First-principles data

crystal, system, theory, remark, activation barrier relative to the adsorbed state [eV], ΔE_TS (vs. separated reactants) [eV]
"OH-covered m-HfO2(-111) (terminal hydroxyls: 2.3 nm⁻², bridging hydroxyls: 2.3 nm⁻²)", "reaction SiMe3(NMe2) → SiMe3* + NMe2* (with further changes of bonds; SiMe3(NMe2) = (dimethylamino)trimethylsilane), in-plane cell area 1.31 nm²", r2SCAN+rVV10, this method missed its lab check on barriers; a lower path may exist, 1.21, -0.04